Calculated properties

Compound & System & Method & Remark & ¹⁷O quadrupole coupling constant (C_Q) [MHz] & Asymmetry parameter η of the electric field gradient tensor \\
\hline
InGaZnO₄ (amorphous) & O atom (bonded to 1 Ga and 3 Zn; 3.24 Å from the defect) at an O vacancy holding two H (charge +2; as one H on metal and a hydroxyl; the missing O was bonded to 3 In and 1 Zn; nearest metals In at 2.0 Å, In at 2.3 Å, In at 2.4 Å, Zn at 2.4 Å and Zn at 3.0 Å) & r²SCAN & such values missed their lab check; a learned potential made the glass & -2.35 & 0.62 \\